Calculated properties

At the r2SCAN+U level, triclinic Ba₅Ni₅F₂₉ [P1] shows a V/N of 13.9 Å^3/atom.